rhombohedral lithium cerium telluride (Li3CeTe3) [R-3] by r2SCAN+rVV10 shifted to the HSE06 gap => long-wavelength index of refraction 2.21, ε∞ 4.87, real refractive index (589 nm) 2.30, optical anisotropy Δn in the long-wavelength limit 0.014, optical anisotropy Δn (589 nm) 0.015, Abbe value 18
CuZrS3 [P21/m] by r2SCAN shifted to the HSE06 gap => long-wavelength index of refraction 3.84, ε∞ 14.8, real refractive index (589 nm) 3.03, optical anisotropy Δn in the long-wavelength limit 0.760, optical anisotropy Δn (589 nm) 1.038, photon energy at which the direct absorption coefficient reaches 1 μm⁻¹ 1.11 eV
monoclinic lithium scandium iodide (LiScI4) [C2/m] by r2SCAN shifted to the HSE06 gap + spin-orbit coupling => long-wavelength index of refraction 2.18, ε∞ 4.75, real refractive index (589 nm) 2.34, optical anisotropy Δn in the long-wavelength limit 0.126, optical anisotropy Δn (589 nm) 0.186, photon energy at which the direct absorption coefficient reaches 1 μm⁻¹ 2.34 eV
Y2AgAuS4 [P-6m2] by r2SCAN+rVV10 shifted to the HSE06 gap => long-wavelength index of refraction 2.30, ε∞ 5.30, real refractive index (589 nm) 2.43, optical anisotropy Δn in the long-wavelength limit 0.237, optical anisotropy Δn (589 nm) 0.270, Abbe value 14
triclinic Hf2ON2 [P1] by r2SCAN shifted to the HSE06 gap => long-wavelength index of refraction 2.47, ε∞ 6.12, real refractive index (589 nm) 2.57, optical anisotropy Δn in the long-wavelength limit 0.023, optical anisotropy Δn (589 nm) 0.027, Abbe value 21
Cs2CdTiS4 [Fddd] by r2SCAN+rVV10 shifted to the HSE06 gap => long-wavelength index of refraction 2.06, ε∞ 4.26, real refractive index (589 nm) 2.16, optical anisotropy Δn in the long-wavelength limit 0.100, optical anisotropy Δn (589 nm) 0.116, Abbe value 14
Ca2InS4 [P-1] by r2SCAN shifted to the HSE06 gap => long-wavelength index of refraction 2.29, ε∞ 5.25, real refractive index (589 nm) 2.42, optical anisotropy Δn in the long-wavelength limit 0.042, optical anisotropy Δn (589 nm) 0.044, photon energy at which the direct absorption coefficient reaches 1 μm⁻¹ 2.83 eV
hexagonal Y(SH)3 [P63/m] by r2SCAN shifted to the HSE06 gap => long-wavelength index of refraction 2.16, ε∞ 4.65, real refractive index (589 nm) 2.23, optical anisotropy Δn in the long-wavelength limit 0.002, optical anisotropy Δn (589 nm) 0.005, Abbe value 21
Bi3ScCr2O12 [C2/c] by r2SCAN shifted to the HSE06 gap => long-wavelength index of refraction 2.36, ε∞ 5.57, real refractive index (589 nm) 2.52, optical anisotropy Δn in the long-wavelength limit 0.091, optical anisotropy Δn (589 nm) 0.127, Abbe value 9.5
tetragonal barium praseodymium platinum oxide (BaPr2PtO5) [P4/mbm] by r2SCAN shifted to the HSE06 gap => long-wavelength index of refraction 2.22, ε∞ 4.93, real refractive index (589 nm) 2.29, optical anisotropy Δn in the long-wavelength limit 0.030, optical anisotropy Δn (589 nm) 0.038, Abbe value 24
monoclinic calcium yttrium silver selenide (CaYAgSe3) [C2/m] by r2SCAN shifted to the HSE06 gap => long-wavelength index of refraction 2.62, ε∞ 6.84, real refractive index (589 nm) 2.90, optical anisotropy Δn in the long-wavelength limit 0.060, optical anisotropy Δn (589 nm) 0.081, photon energy at which the direct absorption coefficient reaches 1 μm⁻¹ 2.14 eV
triclinic C12H10Br2O3 [P-1] by r2SCAN+rVV10 shifted to the HSE06 gap => long-wavelength index of refraction 1.75, ε∞ 3.05, real refractive index (589 nm) 1.78, optical anisotropy Δn in the long-wavelength limit 0.240, optical anisotropy Δn (589 nm) 0.270, Abbe value 33
orthorhombic barium gallium antimonide (Ba3GaSb3) [Pnma] by r2SCAN+rVV10 shifted to the HSE06 gap => long-wavelength index of refraction 3.21, ε∞ 10.3, real refractive index (589 nm) 3.66, optical anisotropy Δn in the long-wavelength limit 0.201, optical anisotropy Δn (589 nm) 0.077, photon energy at which the direct absorption coefficient reaches 1 μm⁻¹ 1.07 eV
cubic Na6MgBr6Cl2 [Fm-3m] by r2SCAN+rVV10 shifted to the HSE06 gap => long-wavelength index of refraction 1.68, ε∞ 2.82, real refractive index (589 nm) 1.70, Abbe value 40, photon energy at which the direct absorption coefficient reaches 1 μm⁻¹ 5.78 eV, calculated absorption edge offset above Eg 0.01 eV
trigonal rubidium potassium technetium fluoride (RbKTcF6) [P-31c] by r2SCAN shifted to the HSE06 gap => long-wavelength index of refraction 1.49, ε∞ 2.21, real refractive index (589 nm) 1.50, optical anisotropy Δn in the long-wavelength limit 0.016, optical anisotropy Δn (589 nm) 0.017, Abbe value 62
monoclinic Sr3(SeO3)2Cl2 [C2] by r2SCAN shifted to the HSE06 gap => long-wavelength index of refraction 1.75, ε∞ 3.07, real refractive index (589 nm) 1.77, optical anisotropy Δn in the long-wavelength limit 0.108, optical anisotropy Δn (589 nm) 0.115, Abbe value 45